Computed values

r²SCAN run on LaRh4Ga6 (P-6m2) finished: resistivity times mean free path along worst axis = 27.1 ×10⁻¹⁶ Ω m²
r²SCAN run on PdCu2Au (P4/mmm) finished: mean interband ε2 from 800 to 2500 nm = 23
r²SCAN run on MnAs4 (C2/m) finished: formation energy = -0.10 eV per atom
r2SCAN+rVV10 run on CaHgCl2 (R-3m) finished: mean Bader basin volume (Ca) = 13.0 Å³, mean Bader basin volume (Hg) = 44.4 Å³, mean Bader basin volume (Cl) = 33.0 Å³